At the r²SCAN level, a Si dangling bond (backed by three Si, a centre of the Pb family) near the interface of interface model 3 of SiO2 on Si(001) (0.9 Å into the Si from interface 1, total charge +1, reaction: Si-F → bare Si + F in a nearby bond) (remark: one path at one site in one model; not checked against measurements) shows an energy of the final state relative to the neutral passivated site alone and a hole at the valence-band edge of Si of 1.72 eV.